Computed values

According to RPBE on r2SCAN+rVV10 geometries, a shorted capacitor of wurtzite Al0.67Sc0.33N (0001) on Ti-ended TiN(111) and under W(110) (8 cation planes thick, ordered alloy with zigzag chains of the rarer cation, rock-salt TiN and bcc W strained to fit the film, abrupt single-domain model) (remark: not checked against measurements; the bottom electrode is strained by up to 5.6%; such voltages were far off in lab checks, mostly with the wrong sign) has a built-in potential difference at zero D field (electron SBH, top minus bottom) of 0.01 V.

According to RPBE on r2SCAN+rVV10 geometries, an MFM capacitor at V = 0 (film: Pca21 Hf0.5Zr0.5O2 (001), both electrodes: TiN (111) with Ti termination) (8 cation planes thick, ordered alloy, rock-salt TiN strained to fit the film, abrupt single-domain model, polarization counted from cubic fluorite, with 1/2 H added for each outermost cation at its top interface) (remark: not checked against measurements; such voltages were far off in lab checks, mostly with the wrong sign) has a built-in potential difference at zero D field (electron SBH, top minus bottom) of 0.51 V.